Calculated properties

Task: estimate the DFT (PBE) result for a nanosheet of WMoSe3Te (uniaxially strained by -0.75% along a shortest lattice vector).
Answer: total energy per atom referenced to zero strain 0.609 meV/atom and uniaxial stress (tension positive) -0.791 N/m

Task: estimate the PET-OMAD-S+D3(BJ) (machine-learned potential) result for rhombohedral K2O6BrCl [R3m, #160] (+3.6% uniaxial strain parallel to [1-100]).
Answer: total energy per atom referenced to zero strain 1.015 meV/atom and uniaxial normal stress (compression negative) 0.640 GPa

Q: What does DFT (r2SCAN) give for HfZr3O8 [P-4m2] (+2.4% uniaxial strain along [110], other dimensions held)?
A: The total energy per atom referenced to zero strain is 9.037 meV/atom and the uniaxial normal stress (compression negative) is 11.07 GPa.

Q: What does rev-vdW-DF2 give for rhombohedral GeBiSbTe4 [R3m, #160] (+2% biaxial (0001) strain at constant perpendicular cell length)?
A: The total energy per atom referenced to zero strain is 6.920 meV/atom and the mean biaxial stress (tension positive) is 1.707 GPa.